Computed values

formula & system & theory & remark & bond length Mo-O [Å] & shortest bond length Mo-Mo [Å] & longest bond length Mo-Mo [Å] & bond length Mo-F (to the adsorbate) [Å] \\
\hline
Mo(110)-(2×1)-O (θ = 1/2, 3-fold hollow sites) & surface Mo atom (bonded to O and 10 Mo, and to F of the adsorbate; 1.1 Å below the adsorbate-free surface's top heavy atom) beside intact adsorbed SiF4, coverage 0.89 per nm² & r2SCAN+rVV10 & partly dissociated, with a bond stretched by over 18%; at best metastable, as a reacted form is lower & 2.20 & 2.56 & 3.27 & 2.10 \\